Calculated properties

Crystal & Symmetry & System & Functional & Remark & E$_{form}$ [eV atom⁻¹] \\
\hline
K$_2$Cu$_2$MnCdS$_4$ & P$\bar{4}$m2 & 2:2 superlattice & PBEsol & - & -0.68 \\
ordered Mg$_{0.25}$Zn$_{0.25}$Cd$_{0.5}$Se & Pc & 2:2 superlattice & MACE-MPA-0+D3(BJ) (machine-learned potential) & - & -0.76 \\
Ti2HfSiS8 & Pmmm & 1 + 1 superlattice & PW91 & doubtful: it includes the strain energy of another functional's geometry & -1.10 \\
NbSSe & - & sheet & PBE & doubtful: it includes the strain energy of another functional's geometry & -0.99 \\
ZrWSn2S8 & C2/m & - & MS2 & doubtful: it includes the strain energy of another functional's geometry & -0.73 \\
ordered GaSe$_{0.5}$S$_{0.5}$ & - & freestanding sheet & LDA & - & -0.63 \\
Mn$_2$NiCuSb$_2$ & P$\bar{4}$m2 & - & PBE & doubtful: it includes the strain energy of another functional's geometry & -0.05 \\
Ti$_4$Ta$_2$AlCrC$_4$ & P$\bar{3}$m1 & 2:2 superlattice & PBE & doubtful: it includes the strain energy of another functional's geometry & -0.65 \\